First-principles data

With DFT-r2SCAN, we obtain for Al2 Co1 Hf6 in No. 189 a vF of 3.06 10⁵ m/s. Calculations on Ga1 La1 O6 Te1 in No. 149 with DFT-r2SCAN yield a formation energy from the elements of -2.24 eV per atom. With Slack's formula on r²SCAN's elastic constants, we obtain for Lu1 O4 Pa1 in No. 123 a κ_lat at 300 K from Slack's equation of 12.9 W/m·K. With DFT-r2SCAN, we obtain for Al1 B1 Cu2 S4 in No. 82 a calculated Eg of 2.15 eV. Calculations on Cs1 Mg1 Sb1 in No. 187 with r²SCAN+rVV10 yield a magnetic moment per atom of 0.00 μB/atom. With r²SCAN+rVV10, Reuss's bound at 300 K, we obtain for KNaTe in Pnma a r2SCAN+rVV10 bulk modulus (Reuss average) at 300 K of 18.2 GPa. With DFT-r2SCAN, we obtain for YRuB2 in Pnma a current spin polarisation (positive for majority spin) of 0.0 %, a smallest principal plasma frequency of 2.02 eV, a highest Drude plasma frequency along any direction of 2.18 eV, a ρλ figure of merit of 22.5 10⁻¹⁶ Ω m², a resistivity times electron mean free path along the axis where the product is smallest of 20.2 10⁻¹⁶ Ω m² and a highest ρλ among the transport axes of 25.2 10⁻¹⁶ Ω m². Calculations on B2 Be1 C2 in No. 194 with PBEsol, Reuss's bound at 300 K yield a PBEsol Reuss bulk modulus KR at 300 K of 164.1 GPa.